Computed values

Crystal & Space group & measured & Method & Enthalpy of formation [eV per atom] \\
\hline
orthorhombic perovskite LuCoO₃ & - & - & r²SCAN & -2.6 \\
CoS2 & Pnnm & CoS2 (Pa-3): formation enthalpy -140.2 kJ/mol (298 K) & r2SCAN+rVV10 & -0.5 \\